Simulation summary

Formula  Case  Theory  Remark  (0/+) thermodynamic transition level below the conduction band edge [eV]  (-/0) thermodynamic transition level below the conduction band edge [eV]  (0/+) thermodynamic transition level above the valence band edge [eV]  (-/0) thermodynamic transition level above the valence band edge [eV]
nitrogen substituting for oxygen in amorphous InGaZnO₄  site: O, original bonds: O–Ga 1.89 Å, O–Ga 1.89 Å, O–In 2.20 Å  DD-PBE0  a learned potential made the glass; not checked against measurements, and a related check on crystals missed; a single hole may be bound too weakly; one site in one model  1.16  0.98  2.19  2.37